{"compound": "Hf4Cu2LiNaSe10", "space_group": "Amm2", "method": "DFT-PBE", "avg. distance from Li to its 6 NNs [Å]": 2.820}
{"compound": "lithium copper chloride Li3Cu2Cl5", "space_group": "C2/m", "method": "DFT-PBEsol", "avg. distance from Li to its 6 NNs [Å]": 2.593}